Simulation summary

amorphous Ga-Zn oxide (Ga:Zn = 1:1), O atom (bonded to 2 Ga and 1 Zn; 2.78 Å from the defect) at interstitial H (charge +1; as a hydroxyl; nearest metals Zn at 2.2 Å, Zn at 2.5 Å, Ga at 2.7 Å, Zn at 2.7 Å and Ga at 2.8 Å) by r2SCAN (remark: such values missed their lab check; a learned potential made the glass; includes a lasting rearrangement of the glass) -> quadrupole coupling C_Q of ¹⁷O 6.34 MHz, field-gradient asymmetry η 0.27
Si solute at the bcc W Σ13 (510)[001] STGB, interstitial solute, 1.3×10¹⁴ atoms/cm² by PBEsol+SOC + Landauer transport (remark: the same calculation in r2SCAN missed its lab check on pure metals' clean boundaries; may not be converged) -> specific resistance added to the clean boundary's 0.010 fΩ m², specific resistance 0.952 fΩ m², mean electron reflection probability 43.6 %, Landauer conductance per area 0.4583 ×10¹⁵ S/m²
otherwise H-covered diamond(111), reaction NH2* → NH2(g) (desorption of a radical) at a surface C atom, a neighbouring C bears H, 0.88 nm² cell by RPBE//r²SCAN+rVV10 (remark: not checked against measurements) -> desorption energy 3.04 eV
amorphous In-Zn oxide (In:Zn = 1:5), O atom (bonded to 4 Zn; to 3 Zn without the defect; 3.35 Å from the defect) at an O vacancy holding one H (charge -1; as H on metal; the missing O was bonded to 1 In and 3 Zn; nearest metals Zn at 1.7 Å, Zn at 1.9 Å, In at 2.1 Å, Zn at 2.6 Å and Zn at 2.9 Å) by LAK on r²SCAN geometries (remark: such values missed their lab check; a learned potential made the glass; it may ionize in a larger cell; metals trap two of the electrons, and in HSE06 such forms are almost never as stable as charge +1) -> quadrupole coupling C_Q of ¹⁷O -2.64 MHz